According to MACE-MPA-0 (machine-learned potential), Mn2Ir3Zn (P4/mmm) (remark: not the ground state) has a lowest zone-centre optic mode frequency (negative when imaginary) of 65.90 cm^-1. At the PET-OMat-S (machine-learned potential) level, NiPd₅In₄ (C2/m, No. 12) (in the unit cell of NiAu₅In₄) shows a Hill-averaged shear modulus G_H of 21.96 GPa, a Hill-averaged Young's modulus of 58.23 GPa, a ν_H of 0.326, a longitudinal wave velocity of the polycrystalline aggregate of 3.209 km s⁻¹, a polycrystalline shear wave velocity of 1.632 km s⁻¹ and a θ_D from elastic constants of 196.9 K. At the r2SCAN+rVV10 level, Cd3STe2 (Imm2) (-3% biaxial strain in the (001) plane, other dimensions held) shows an E_strain of 20.83 meV/atom and an average in-plane stress (tensile positive) of -3.562 GPa. According to HSE06 hybrid DFT, K2InH5 (P4/mmm) has a mean atomic volume of 18 Å³/atom. According to DFT (PBEsol), Rb2Al2Se3S (Pm) has a 50th-percentile optical transition energy of 6.278 eV. At the N12 level, MnFe₆ (C2/m, No. 12) (uniaxial strain ∥ [010]: +2%) (remark: not the ground state; doubtful) shows a density of states N(E) averaged over approximately E_F ± 0.2 eV of 1.640 states/eV per atom, a spin polarization near the Fermi level of -3.38 % and a largest local spin magnetic moment μ_spin of 0.971 Bohr magnetons. At the r2SCAN meta-GGA level, Zn₃Cd₅Se₄Te₄ (Cm, No. 8) shows a harmonic mean of the directional hole effective masses of 0.250 m0 and a 50th-percentile optical transition energy of 4.867 eV. According to r2SCAN+SOC, BaIrPb (P4/nmm) has a mean atomic volume of 30 Å³/atom. According to MACE-MPA-0 (machine-learned potential), Mn₇PdN₂ (P4/mmm, No. 123) (remark: not the ground state) has a bulk modulus of 152 GPa. At the r2SCAN meta-GGA level, AgNCO (R3m, No. 160) shows a harmonic mean of the directional hole effective masses of 1.255 m0. According to mBEEF, D024 TiPt₃ (P6₃/mmc, No. 194) (+0.5% biaxial strain parallel to (101̄0)) has a density of states N(E) averaged over approximately E_F ± 0.4 eV of 0.497 states/eV per atom. At the TPSS level, Ta₆PdPt (Pm3̄, No. 200) (uniaxial strain ∥ [111]: +1.6%) shows a density of states N(E) averaged over approximately E_F ± 0.2 eV of 1.063 states/eV per atom. According to PBEsol+DMFT, FePt2Ni (P4/mmm) (+1.5% biaxial strain in the (001) plane) has a highest long-lived on-site d-electron moment in the paramagnetic (PM) phase of 2.841 Bohr magnetons and a highest instantaneous on-site magnetic moment of the d electrons of 2.998 Bohr magnetons. At the DFT (PBEsol) level, Sr₃Al (P4/mmm, No. 123) shows an elastic stiffness constant C13 of 14.21 GPa, an elastic stiffness constant C33 of 23.33 GPa, an elastic stiffness constant C44 of 14.13 GPa, a longitudinal wave velocity of the polycrystalline aggregate of 3.364 km s⁻¹, a polycrystalline shear wave velocity of 1.963 km s⁻¹ and a θ_D from elastic constants of 189.0 K. At the SevenNet-l3i5 (machine-learned potential) level, La₄Ta₂O₁₁ (P1̄, No. 2) shows a mean atomic volume of 15 Å³/atom. At the r2SCAN meta-GGA level, Ga₂O₃ (C2/m, No. 12) shows an average distance from the Ga site to its first coordination shell of 2.228 Å.